Computed values

Task: estimate the DFT (PBEsol) result for interstitial F at the Σ5 (210)[001] symmetric tilt grain boundary in CsCl-type NiAl (one solute atom per 0.73 nm²) (remark: not checked against measurements).
Answer: Rice-Wang change in work of separation per solute atom, solute left in its as-cleaved position (negative if embrittling) -2.64 eV